With PET-OMAD-S (machine-learned potential), we obtain for ScInAlN3 (P-3m1) an elastic modulus C44 of 121.4 GPa, a Poisson's ratio (Hill) of 0.223, a vL (polycrystal) of 8.029 km s⁻¹, a S-wave velocity of the polycrystalline material of 4.793 km s⁻¹ and a θD from the mean sound velocity of 717.9 K.
Calculations on MgTiRhTl (F-43m) with PBEsol on HSE06 bands + spin-orbit coupling (remark: doubtful) yield a spherically averaged electron mobility μn (300 K) of 42.11 cm² V⁻¹ s⁻¹ and an isotropically averaged hole mobility (T = 300 K) of 42.53 cm² V⁻¹ s⁻¹.
Calculations on GaAl2P2Sb (I-4m2) (-1.2% [001] uniaxial strain) with r²SCAN yield an a-axis lattice constant of 4.042 Å, a c-axis length of 16.93 Å, a crystallographic density Dx of 3.690 g/cm^3, a nearest-neighbor distance averaged over all atoms of 2.433 Å, a shortest bond length from Sb to its first coordination sphere of 2.600 Å and a distance from Sb to its farthest first-shell neighbor of 2.600 Å.
Calculations on Na2La2SeS3 (Cm) with r²SCAN yield a harmonic average of the effective mass of holes over crystal directions of 1.164 m₀, a highest Γ-point phonon frequency of the simulation cell of 247.1 cm⁻¹ and an energy relative to the composition-weighted average of NaLaSe2 and NaLaS2 in their R-3m forms of 3.277 meV per atom.
With PET-MAD-S 1.6 (machine-learned potential), we obtain for Ti2VC2Si (P-6m2) a G_VRH of 116.3 GPa, an aggregate Young's modulus Y (VRH) of 287.5 GPa, an elastic modulus C11 of 318.2 GPa, an elastic modulus C12 of 96.25 GPa, an elastic modulus C13 of 137.3 GPa and an elastic modulus C33 of 256.9 GPa.
With r²SCAN, we obtain for AgIn3As2Se2 (P-4m2) a G_VRH of 19.63 GPa, an aggregate Young's modulus Y (VRH) of 52.52 GPa, an elastic modulus C11 of 89.23 GPa, an elastic modulus C12 of 28.85 GPa, an elastic modulus C13 of 44.92 GPa and an elastic modulus C33 of 70.36 GPa.
Calculations on Ba2SrO3 (Cmcm) (4.5 GPa) with HSE06 yield a theoretical minimum vertical band gap of 4.062 eV.
With MACE-MPA-0+D3(BJ) (machine-learned potential), we obtain for SnGeSiO6 (P312) a ΔEf of -2.23 eV per atom.